Calculated properties

With r²SCAN, we obtain for heavily In-doped 4H-SiC (P6_3mc) with 6.25% substitution on the C sublattice (3.0×10²¹ cm⁻³) (neutral dopants periodically arranged on hexagonal sites (4 Si neighbors, symmetry 3m), undoped lattice constants from r2SCAN, SOC omitted) (remark: not checked against measurements; another form is close in energy, and other methods may prefer it; the conduction band edge is ill-defined) a shift on doping of the fourth-lowest level into which the conduction band edge splits of 0.384 eV and a spectral weight of the fourth-lowest level into which the conduction band edge splits of 15 %. With TASK on r2SCAN geometries, we obtain for 4H-SiC (P63mc) with In on 6.25% of the Si sites (3.0×10²¹ cm⁻³) (periodic array of neutral dopants, site beside 4 C (hexagonal), at the undoped r2SCAN lattice, site symmetry 3m, no spin-orbit coupling) (remark: not checked against measurements; another form is close in energy, and other methods may prefer it; its carriers are neither clearly free nor bound) a shift on doping of the fourth-lowest level into which the conduction band edge splits (minority spin) of 0.672 eV and a spectral weight of the fourth-lowest level into which the conduction band edge splits (minority spin) of 8 %. With HSE06 on r2SCAN+rVV10 geometries, we obtain for 2H-WS₂ (space group P63/mmc) with N replacing 2.08% of the S atoms (7.7×10²⁰ cm⁻³) (bulk layered structure, periodically repeated neutral impurities, r2SCAN+rVV10 lattice of the pure host, spin-orbit coupling not included) (remark: not checked against measurements; its carriers are neither clearly free nor bound) a shift on doping of the fourth-lowest level into which the conduction band edge splits of 0.229 eV and a spectral weight of the fourth-lowest level into which the conduction band edge splits of 10 %. Calculations on 4H-SiC (P63mc) with Bi on 6.25% of the C sites (3.0×10²¹ cm⁻³) (periodic array of neutral dopants, site beside 4 Si (hexagonal), at the undoped r2SCAN lattice, site symmetry 3m, no spin-orbit coupling) with r²SCAN (remark: not checked against measurements; another form is close in energy, and other methods may prefer it; the conduction band edge is ill-defined) yield a shift on doping of the fourth-lowest level into which the conduction band edge splits (minority spin) of 0.214 eV, a spectral weight of the fourth-lowest level into which the conduction band edge splits (minority spin) of 13 %, a shift on doping of the fifth-lowest level into which the conduction band edge splits (minority spin) of 0.389 eV and a spectral weight of the fifth-lowest level into which the conduction band edge splits (minority spin) of 34 %. Calculations on heavily Ga-doped 4H-SiC (P6_3mc) with 6.25% substitution on the C sublattice (3.0×10²¹ cm⁻³) (neutral dopants periodically arranged on hexagonal sites (4 Si neighbors, symmetry 3m), undoped lattice constants from r2SCAN, SOC omitted) with HSE06 on r2SCAN geometries (remark: not checked against measurements; another form is close in energy, and other methods may prefer it; the conduction band edge is ill-defined) yield a shift on doping of the fourth-lowest level into which the conduction band edge splits (minority spin) of 0.333 eV and a spectral weight of the fourth-lowest level into which the conduction band edge splits (minority spin) of 23 %.